First-principles data

| compound | case | functional | remark | result |
|---|---|---|---|---|
| thermal ALD cycle RuOF₄ / purge / B₂H₆ / purge for Ru on Ru(0001) | doses: 10 Pa for 2 s then 100 Pa for 10 s, with 5 s purges | a mean-field microkinetic model on rev-vdW-DF2 (worse than guessing on published processes) | this model missed its lab check; by-products leave only because the model's crowding weakens their binding; self-limited growth, with solid B2O3 favoured | net growth per cycle of ruthenium at a deposition temperature of 400 °C 8.2 atoms/nm² |
| the aqueous cleavage of the Si-Si bond of SiH(OH)2-SiH3 (a cluster model of silicon) by HF | 3 further explicit waters, etchant at 1 mol/L, an alternative to the lowest path found, associative path | r2SCAN-D4/SMD//B3LYP-D4 | this method missed its lab check | activation free energy at 25 °C (largest rise from the reactants or any earlier minimum) 70.0 kJ mol⁻¹ |